Calculated properties

PBEsol+DMFT gives the (10-10) facet of hexagonal MnP2Ti6 (P-62m) (17.6 Å film) a largest local d moment surviving at long times in the paramagnet of 0.458 μB, a maximum short-time (τ = 0) d-shell moment of 1.948 μB and a ratio of the quasiparticle effective mass to the band mass of 1.278.
DFT (LDA) predicts that the (0001) surface of Sc4Pt2Ag (R-3m) (22.2 Å film) has an electron work function of 2.12 eV.
vdW-DF3-opt2 predicts that a neutral Na vacancy in NaHgF3 (R3c) (40-atom cell, from the pure elements) (remark: doubtful: it includes the strain energy of another functional's geometry) has a defect formation enthalpy ΔH_f of 5.79 eV.
r²SCAN+rVV10 predicts that the point defect O_Cl (next to 1 Mg and 2 Mn) in a sheet of Cl6Mg2Mn (1 in 18) (remark: doubtful) has a conduction band minimum below the vacuum level of 6.00 eV.
DFT-PBEsol gives the (100) surface of YZrBi (P4/nmm) (4.3 Å film) an electron work function of 3.43 eV.
r²SCAN-L predicts that monoclinic C2Sc5Y (C2/m) (remark: doubtful: it includes the strain energy of another functional's geometry) has a ΔH_mix relative to Y3C (Immm) and Sc3C (Immm) of 20.46 meV/atom.
DFT-PBEsol predicts that the (11-20) facet of rhombohedral AlBaPdZn (R3m) (10.9 Å film) has an electron work function of 2.99 eV.
evGW0@r²SCAN gives a nanosheet of rhombohedral PtS6Sn2 (R-3) (1 layer) a computed smallest valence-to-conduction band gap at the same k-point of 4.182 eV.
DFT-r2SCAN predicts that a sheet of Hf2V2S4Te3Se has a total magnetic moment per atom of 0.21 μ_B/atom.
PET-OMAD-S (machine-learned potential) predicts that cubic AgPdSc2 (Fm-3m) has a formation energy of -0.60 eV atom⁻¹.
DFT-PBEsol predicts that a (10-10) film of Co2Ni2Cu (about 8 Å thick (on the ordered crystal's own axes), with Ir for the outermost Ni) has an electron work function of 4.87 eV.
DFT-PBEsol gives the point defect P_As in hexagonal AsAuN2Ti4 (P-6m2) (1 in 4) a substitution energy E_sub of -0.58 eV.
mBJ predicts that trigonal AlIn5Sb6 (P31m) has a hole effective mass (harmonic mean over directions) of 0.111 m₀.
MACE-MPA-0 (machine-learned potential) predicts that trigonal Cd3MgSe3Te (P3m1) has a lowest zone-center optical phonon frequency (negative if imaginary) of 25.93 cm^-1.
DFT-r2SCAN gives the point defect V_Sc^0 in hexagonal Sc2SeTe (P-6m2) (36-atom cell) an average outward relaxation of the first-neighbor shell around the defect of -0.012 angstrom and a max. displacement of host atoms of 0.151 angstrom.
DFT (LDA) gives the point defect V_Cr^0 (site 2 of 2) in rhombohedral Cr2GeMnSe6 (R3) (30-atom cell, from the pure elements) (remark: doubtful: it includes the strain energy of another functional's geometry) a defect formation enthalpy ΔH_f of 1.73 eV.